Simulation summary

Si in Fd-3m, As on Si's site at the coherent twin boundary on (111), charge 0, with its carrier, as in a heavily doped crystal, relative to its site in the bulk by PBEsol on rescaled r2SCAN geometries (VASP) (remark: not checked against measurements) => site energy (1.2 Å from the fault's middle, in hexagonal stacking) -0.019 eV, site energy (2.0 Å from the fault's middle, in cubic stacking) -0.020 eV
cubic GaAs in F$\bar{4}$3m, substitutional Si on the As site at the (111) extrinsic stacking fault, net charge -1, measured from its energy in the bulk on whichever side of the polar fault is lower in energy by HSE06 on r2SCAN geometries (VASP) (remark: not checked against measurements; uncertain by about 0.005 eV from the potential step across the fault) => site energy (1.2 Å from the fault's middle towards the cation face, in cubic stacking) 0.008 eV, site energy (2.0 Å from the fault's middle towards the anion face, in hexagonal stacking) 0.020 eV, site energy (5.3 Å from the fault's middle towards the anion face, in cubic stacking) 0.005 eV
cubic Ge in Fd$\bar{3}$m, Sn substituting for Ge at the (111) coherent twin boundary, defect charge 0, its bulk site taken as zero by PBEsol on rescaled r2SCAN geometries (VASP) (remark: not checked against measurements) => site energy (1.2 Å from the fault's middle, in hexagonal stacking) -0.027 eV, site energy (2.1 Å from the fault's middle, in cubic stacking) -0.012 eV
hexagonal SiC in P6$_{3}$mc, Ge substituting for C at the (0001) triple Shockley-type stacking fault, (5,3) in Zhdanov notation,, 4H, Zhdanov notation read toward the Si face, charge state 0, relative to the same defect on the bulk cubic site by r2SCAN (VASP) (remark: not checked against measurements) => site energy (0.9 Å from the fault's middle towards the cation face, in cubic stacking) 0.007 eV, site energy (1.6 Å from the fault's middle towards the anion face, in cubic stacking) 0.030 eV, site energy (3.5 Å from the fault's middle towards the cation face, in hexagonal stacking) 0.001 eV, site energy (4.1 Å from the fault's middle towards the anion face, in cubic stacking) 0.027 eV, site energy (14.2 Å from the fault's middle towards the anion face, in hexagonal stacking) 0.011 eV